DFT results

amorphous multicomponent oxide with In, Ga and Zn cations in a mole ratio of 1:1:2, Ga atom (bonded to 4 O; 3.08 Å from the defect) at interstitial H (charge -1; as a hydroxyl; nearest metals Ga at 2.4 Å, In at 2.6 Å, Zn at 2.9 Å, Ga at 3.1 Å and Ga at 3.3 Å) / r2SCAN (remark: not checked against measurements; a learned potential made the glass; metals trap two of the electrons, and in HSE06 such forms are almost never as stable as charge +1; includes a lasting rearrangement of the glass; without the cell's charged background, about 0.2 eV higher per unit of positive charge; with the core hole its sign may differ) / initial-state Ga 1s binding-energy shift (relative to its element's mean in the defect-free film) 0.15 eV / initial-state Ga 1s binding-energy shift (relative to the same atom without the defect) -0.13 eV
isolated neutral Se–Mo atom pair, lowest-lying state found, taken as positive with the positive pole at Mo / scalar-relativistic r2SCAN / dipole moment (2.2 Å apart) 3.70 D
ionizing collision of an electron with a free WF5Cl molecule producing WF4Cl + F⁺ + 2e / r2SCAN-D4//ωB97X-D3(BJ) (remark: not checked against measurements) / thermochemical threshold energy at 0 K 22.57 eV
substitutional Pt on the Te site in freestanding 2H-MoTe2 monolayer / HSE06 (remark: may be a broken-symmetry spin state; such sites, shapes and spins missed their lab check) / net spin moment (charge -1) 1 μB / net spin moment (charge -2) 2 μB
unsupported (001) thin film of I41/amd anatase TiO2 with a thickness of 6 metal-atom layers, (2×2) surface cell, 2 extra O in peroxide form per face per 57 Å² / LDA on r2SCAN+rVV10 geometries (remark: not checked against measurements; these methods wrongly put other TiO2 phases below rutile) / energy relative to the bulk rutile (P42/mnm) phase and free O2 at 0 K 285.7 meV per cation / energy of the crystal that it was cut from relative to the bulk rutile (P42/mnm) phase -35.8 meV per cation
amorphous Si3N4 with 4.3×10¹⁴ cm⁻² NH2 and 4.3×10¹⁴ cm⁻² NH, reaction N-H* + Hf(NMe2)4 → N-Hf(NMe2)3* + HNMe2 (Hf(NMe2)4 = tetrakis(dimethylamido)hafnium), 1.16 nm² surface unit cell, gas-phase pressure of 10 Pa / transition-state theory on rev-vdW-DF2//r2SCAN+rVV10 (remark: this method missed its lab check on sticking probabilities; crowded by its periodic images; includes a surface proton's move; its edge-sharing tetrahedra may be unusually reactive; one patch of a glass that a learned potential made; the slab has a lower form) / log10 of the reverse rate constant in s⁻¹ (250 °C) 12.9
P42/nmc-phase ZrO2 whose cation sites are 18.8% Al and whose O sites are 4.69% vacant, the vacancies compensating the dopant, σ = 0, single SQS configuration, Zr26Al6O61 / r2SCAN+rVV10 (remark: not checked against measurements; the tetragonal cell is distorted, and is tetragonal only on average) / mean optical permittivity 4.66
oxidation of the Ge–Si bond in the SiGe cluster model Ge(SiH3)2F-SiH3 by H2O2 in aqueous solution, multistep oxidation in 1 M etchant with 3 extra explicit solvent waters / r2SCAN-D4/SMD//B3LYP-D4 (remark: this method missed its lab check; the change with temperature is unreliable; ωB97M-V's barriers for Ge and SiGe are far above those from measured etch rates) / log10 of the Eyring rate per bond in s⁻¹ (80 °C, 1 mol/L of etchant) 0.2